DFT results

C₁₂H₈BrClN₂O₄ [P-1] by r2SCAN+rVV10 => splitting of the top two valence bands 0.06 eV
V₂HfCaO₈ [I-4m2] by r²SCAN => splitting of the top two valence bands 0.13 eV
Sn₄In₂Ir₄Ba [I-42m] by r²SCAN => splitting of the top two valence bands 0.34 eV
Ga₂SbOCl₇ [P2₁/m] by r2SCAN+rVV10 => splitting of the top two valence bands 0.00 eV
HoLa₂K₃Te₆ [C2/m] by r2SCAN+rVV10 => splitting of the top two valence bands 0.00 eV
stillwellite-type lanthanum borogermanate [P3₁] by r²SCAN => splitting of the top two valence bands 0.38 eV
Y2ZnTe4 [Pnma] by r2SCAN+rVV10 => splitting of the top two valence bands 0.00 eV
KP₄N₇ [Pmn2₁] by r²SCAN => splitting of the top two valence bands 0.00 eV
SrGeSe2 [Pmc21] by r2SCAN+rVV10 => splitting of the top two valence bands 0.00 eV
C₈H₈CdN₆S₂ [P2₁/c] by r2SCAN+rVV10 => splitting of the top two valence bands 0.02 eV
BaSnP2Se8 [P-3] by r2SCAN+rVV10 => splitting of the top two valence bands 0.33 eV
C₁₂H₂₄CaCl₂N₆O₇ [C2] by r2SCAN+rVV10 => splitting of the top two valence bands 0.00 eV
Cd4ZnS5 [R3m] by r²SCAN => splitting of the top two valence bands 0.00 eV
LiCsB₂Br₈ [R-3] by r2SCAN+rVV10 => splitting of the top two valence bands 0.00 eV
Rb₄GeSiS₆ [Cm] by r2SCAN+rVV10 => splitting of the top two valence bands 0.00 eV
InBiTe [Pnma] by r2SCAN+rVV10 => splitting of the top two valence bands 0.12 eV
V₉O₂₅P [I-4] by r²SCAN => splitting of the top two valence bands 0.00 eV
AlCu₂BSe₄ [I-4] by r²SCAN => splitting of the top two valence bands 0.09 eV
Li2BrCl [P-4m2] by r²SCAN => splitting of the top two valence bands 0.00 eV
RbNaPtF6 [P312] by r²SCAN => splitting of the top two valence bands 0.00 eV
In₅AuS₈ [F-43m] by r²SCAN => splitting of the top two valence bands 0.00 eV
CuPbSF [P4/nmm] by r²SCAN => splitting of the top two valence bands 0.19 eV
Na₂BeCl₄ (sodium tetrachloroberyllate) [Pnma] by r²SCAN => splitting of the top two valence bands 0.00 eV
Cs₃Ge₂Br₃Cl₄ [Imm2] by r2SCAN+rVV10 => splitting of the top two valence bands 0.46 eV